DFT results

formula & system & functional & remark & average length of the stretching bonds [Å] \\
\hline
amorphous SiO$_2$ with 4.1 OH/nm² & band of the Si-O stretch of O bonded to Hf and Si (the higher in wavenumber of 2 such; one mode per cell) at the reacting site after the step (O)2Hf(NEtMe)2* + H2O → (O)2Hf(NEtMe)(OH)* + HNEtMe (earlier: Hf(NEtMe)4 binds at O-H and loses NEtMe as HNEtMe, then the grafted group loses NEtMe as HNEtMe to another O-H), lateral cell size 1.5 nm² & rev-vdW-DF2 & one small patch, and a learned potential made the glass; the product may have lower forms & 1.616 \\